First-principles data

formula & space group & method & K$_{0}$ [GPa] \\
\hline
MoO(HSO$_{4}$)(SO$_{4}$) & P2$_{1}$/c, #14 & r²SCAN+U+rVV10 & 43 \\
anduoite (ruthenium diarsenide) & - & r²SCAN & 163 \\
Fe$_{2}$GaSi & P4/mmm, #123 & r²SCAN & 235 \\
FeSnIrO$_{6}$ & P-31c, #163 & r²SCAN+U & 186 \\
La2GeSb & Cmcm & r²SCAN+rVV10 & 59 \\
K$_{2}$BiWO$_{4}$(PO$_{4}$) & Ibca, #73 & r²SCAN & 53 \\
TiW$_{2}$ & P-3m1, #164 & r²SCAN & 239 \\
La$_{4}$SbSe$_{3}$ & I4/mmm, #139 & r²SCAN+rVV10 & 70 \\